Lu3C2 (P-3m1) | PET-MAD-S 1.6 (machine-learned potential) (remark: without LO-TO splitting) | maximum zone-center phonon frequency (no LO-TO splitting): 496 cm^-1
ordered Ba2AlGeAs0.5P0.5 (Pm) | MACE-MPA-0 (machine-learned potential) (remark: doubtful: it relaxed to a cell whose proportions differ from the given one's by over 8%; without LO-TO splitting) | maximum zone-center phonon frequency (no LO-TO splitting): 406 cm^-1
BaAl2S4 (I422) | vdW-DF2 (remark: without LO-TO splitting) | maximum zone-center phonon frequency (no LO-TO splitting): 481 cm^-1
cubic perovskite LaScO3 (Pm-3m) | r2SCAN (remark: without LO-TO splitting) | maximum zone-center phonon frequency (no LO-TO splitting): 659 cm^-1
HfPdP (P-62m) | PET-OMat-S (machine-learned potential) (remark: without LO-TO splitting) | maximum zone-center phonon frequency (no LO-TO splitting): 324 cm^-1
CoNiSn2 (P2_1/m) | PBEsol (remark: without LO-TO splitting) | maximum zone-center phonon frequency (no LO-TO splitting): 244 cm^-1
EuNi (Cmcm) | PET-OMat-S (machine-learned potential) (remark: without LO-TO splitting) | maximum zone-center phonon frequency (no LO-TO splitting): 217 cm^-1
Sr2AgAuO4 (C2/m) | PBEsol (remark: without LO-TO splitting) | maximum zone-center phonon frequency (no LO-TO splitting): 559 cm^-1
Pb2ZnSnTe4 (P2/m) | SevenNet-l3i5 (machine-learned potential) (remark: without LO-TO splitting) | maximum zone-center phonon frequency (no LO-TO splitting): 118 cm^-1
Hg2AgSb (Amm2) | PET-MAD-S 1.6 (machine-learned potential) (remark: doubtful; without LO-TO splitting) | maximum zone-center phonon frequency (no LO-TO splitting): 170 cm^-1
VNi5 (C2/m) | PBEsol (remark: without LO-TO splitting) | maximum zone-center phonon frequency (no LO-TO splitting): 285 cm^-1
CrZn12 (Im-3) | r2SCAN (remark: not the ground state; doubtful; without LO-TO splitting) | maximum zone-center phonon frequency (no LO-TO splitting): 249 cm^-1
Cu3Co4Si (I4/mmm) | PET-OMat-S (machine-learned potential) (remark: without LO-TO splitting) | maximum zone-center phonon frequency (no LO-TO splitting): 327 cm^-1
AuGaClBr3 (P1) | PBEsol (remark: without LO-TO splitting) | maximum zone-center phonon frequency (no LO-TO splitting): 383 cm^-1
Al5NAs2P2 (R3m) | PET-OMat-S (machine-learned potential) (remark: without LO-TO splitting) | maximum zone-center phonon frequency (no LO-TO splitting): 678 cm^-1
Gd2Zn2Cu (C2/m) | PBEsol (remark: without LO-TO splitting) | maximum zone-center phonon frequency (no LO-TO splitting): 203 cm^-1
Ga3Al3P2Sb4 (Cm) | PET-OMAD-S (machine-learned potential) (remark: without LO-TO splitting) | maximum zone-center phonon frequency (no LO-TO splitting): 397 cm^-1
Ti2ZrRuN4 (P-6m2) | PBEsol (remark: without LO-TO splitting) | maximum zone-center phonon frequency (no LO-TO splitting): 572 cm^-1
ZrPd2Ge3 (I4/mmm) | PET-OMat-S (machine-learned potential) (remark: without LO-TO splitting) | maximum zone-center phonon frequency (no LO-TO splitting): 292 cm^-1
Al7P2As3Bi2 (R3m) | PET-OMat-S (machine-learned potential) (remark: without LO-TO splitting) | maximum zone-center phonon frequency (no LO-TO splitting): 418 cm^-1
MnCu5P (P4/mmm) | MACE-MPA-0 (machine-learned potential) (remark: without LO-TO splitting) | maximum zone-center phonon frequency (no LO-TO splitting): 283 cm^-1
RbTlZn2As2 (P-3m1) | PET-OMat-S (machine-learned potential) (remark: without LO-TO splitting) | maximum zone-center phonon frequency (no LO-TO splitting): 224 cm^-1
ordered Mo2Si0.5Ge0.5 (Pmc2_1) | MACE-MPA-0 (machine-learned potential) (remark: without LO-TO splitting) | maximum zone-center phonon frequency (no LO-TO splitting): 274 cm^-1
Au3Cu7 (C2/m) | PET-OMAD-S (machine-learned potential) (remark: without LO-TO splitting) | maximum zone-center phonon frequency (no LO-TO splitting): 216 cm^-1
CSe2 (carbon diselenide) (P4_2/mnm) | optB88-vdW (remark: without LO-TO splitting) | maximum zone-center phonon frequency (no LO-TO splitting): 1240 cm^-1
Sc3CuO (P4/mbm) | PBEsol (remark: without LO-TO splitting) | maximum zone-center phonon frequency (no LO-TO splitting): 469 cm^-1
IrNi4 (I4/mmm) | PBEsol (remark: without LO-TO splitting) | maximum zone-center phonon frequency (no LO-TO splitting): 283 cm^-1
Ba3PdO4 (R-3c) | PET-OMat-S (machine-learned potential) (remark: without LO-TO splitting) | maximum zone-center phonon frequency (no LO-TO splitting): 543 cm^-1
BaLa5O8 (I-4) | SevenNet-0 (machine-learned potential) (remark: without LO-TO splitting) | maximum zone-center phonon frequency (no LO-TO splitting): 407 cm^-1
MgCd2SSe2 (Cm) | PBEsol (remark: without LO-TO splitting) | maximum zone-center phonon frequency (no LO-TO splitting): 331 cm^-1
C8H8N2O2 (C2/c), P = 4.5 GPa | rVV10 (remark: without LO-TO splitting) | maximum zone-center phonon frequency (no LO-TO splitting): 3167 cm^-1
Ti2PbN (R-3m) | PBEsol (remark: without LO-TO splitting) | maximum zone-center phonon frequency (no LO-TO splitting): 601 cm^-1